Simulation summary

r2SCAN+rVV10 predicts that a top Cu atom (originally bonded to 4 Cl) carrying 1 OCH3 (the surface has 1 Cl fewer) on CuCl2 (001) (1.67 nm² surface cell) (remark: a lower magnetic state may exist) has a q_Bader(Cu) of 1.06 e, a total ligand charge by Bader partitioning of -0.51 e, a displacement of the Cu atom toward the vacuum of -0.08 angstrom, a shortest Cu–surface bond length of 2.27 angstrom and a number of remaining Cu–surface bonds of 3.